Simulation summary

r2SCAN run on rocksalt SnTe (Fm-3m) finished: VRH shear modulus G = 30.11 GPa, E_Hill = 73.55 GPa, elastic stiffness constant C11 = 125.6 GPa, elastic stiffness constant C12 = 3.13 GPa, elastic stiffness constant C44 = 17.91 GPa, Poisson's ratio (Voigt–Reuss–Hill average) = 0.221 [experiment: shear modulus 19.7 GPa (ultrasonic pulse echo), Young's modulus 51.2 GPa (ultrasonic pulse echo), C11 112.5 GPa (298 K), C12 7.5 GPa (298 K), C44 9.69 GPa (298 K), Poisson's ratio 0.3 (ultrasonic pulse echo)]
PBEsol run on tetragonal TaNb2Mo13 (P4/mmm) finished: VRH shear modulus G = 124.2 GPa, E_Hill = 322.2 GPa, highest Gamma-point phonon wavenumber of the calculated cell = 273.1 1/cm, energy relative to the composition-weighted average of Nb3Mo13 and Ta3Mo13 in their Pm-3m forms = -0.168 meV atom⁻¹, Poisson's ratio (Voigt–Reuss–Hill average) = 0.297, longitudinal sound speed in the polycrystalline material = 6.345 km/s
PBEsol run on tetragonal AgHg2AlSe4 (I-42m) finished: VRH shear modulus G = 16.11 GPa, E_Hill = 44.09 GPa, elastic stiffness constant C11 = 70.44 GPa, elastic stiffness constant C12 = 50.01 GPa, elastic stiffness constant C13 = 49.55 GPa, elastic stiffness constant C33 = 65.34 GPa
PET-OMat-S (machine-learned potential) run on monoclinic La8P4Se3 (C2/m) finished: VRH shear modulus G = 32.97 GPa, E_Hill = 83.44 GPa, highest Gamma-point phonon wavenumber of the calculated cell = 261.7 1/cm, Poisson's ratio (Voigt–Reuss–Hill average) = 0.266, longitudinal sound speed in the polycrystalline material = 4.326 km/s, transverse sound velocity vt of the polycrystalline aggregate = 2.444 km/s
SevenNet-l3i5 (machine-learned potential) run on trigonal BaRhBiO6 (P312) finished: VRH shear modulus G = 30.18 GPa, E_Hill = 79.45 GPa, elastic stiffness constant C11 = 140.4 GPa, elastic stiffness constant C12 = 78.16 GPa, elastic stiffness constant C13 = 43.57 GPa, elastic stiffness constant C33 = 80.26 GPa
LDA run on trigonal SiGeBi2Te6 (P31m) finished: VRH shear modulus G = 15.11 GPa, E_Hill = 38.41 GPa, highest Gamma-point phonon wavenumber of the calculated cell = 397.6 1/cm, Poisson's ratio (Voigt–Reuss–Hill average) = 0.271
PET-MAD-S 1.6 (machine-learned potential) run on orthorhombic Cu5Ge (Cmmm) finished: VRH shear modulus G = 48.79 GPa, E_Hill = 129.5 GPa, Poisson's ratio (Voigt–Reuss–Hill average) = 0.327, longitudinal sound speed in the polycrystalline material = 4.605 km/s, transverse sound velocity vt of the polycrystalline aggregate = 2.334 km/s, Debye characteristic temperature from elastic data = 339.6 K
SevenNet-0+D3(BJ) (machine-learned potential) run on monoclinic SrMgP2O7 (C2) finished: VRH shear modulus G = 45.13 GPa, E_Hill = 116.7 GPa, highest Gamma-point phonon wavenumber of the calculated cell = 1108 1/cm, energy relative to the composition-weighted average of Sr2P2O7 and Mg2P2O7 in their C2/m forms = 8.383 meV atom⁻¹, Poisson's ratio (Voigt–Reuss–Hill average) = 0.293, longitudinal sound speed in the polycrystalline material = 6.619 km/s